CsSc9In8Hf3Se24 (space group R-3m) by r²SCAN+rVV10 => formation energy -1.44 eV per atom
monoclinic Sc₆NbTe₇Br₇ (space group C2, #5) by r²SCAN+D4 => volume 31.4 Å³ per atom
hexagonal Sc₃Mo₂Tl₂B₈ (space group P-6m2, #187) by DFT-r2SCAN => volume 12.0 Å³ per atom
tetragonal PbSc₄S₃ (space group I4/mmm, #139) by r²SCAN+rVV10 => volume 19.8 Å³ per atom
Zn2InGaAs2Te2 (space group Pm) by G0W0 with spin-orbit coupling => calculated band gap 1.24 eV
CsLa2PS2 (space group P63/mmc) by DFT-HSE06 => calculated least direct gap 2.05 eV, calculated band gap with spin-orbit coupling 1.69 eV
Zr3NiSi3 (space group C2/m), (113) surface, no spin by DFT-r2SCAN => work function 4.21 eV
monoclinic CsGa₃Th₃Te₃ (space group C2/m, #12) by r²SCAN+rVV10 => formation energy -1.11 eV per atom
tetragonal ZrZnAlGe (space group I-4m2, #119) by DFT-r2SCAN => net magnetic moment 0.00 μB per atom
(001) tetragonal Mn₂Al₂Ge surface (space group P4/nmm, #129) by DFT-r2SCAN => surface energy 1.24 J/m²
cubic Pb(CO₃)₂ (space group Pa-3, #205) by DFT-r2SCAN => formation energy -1.22 eV per atom
SiS2 (space group C2/c) by r²SCAN+rVV10 => energy above competing phases -458 meV/atom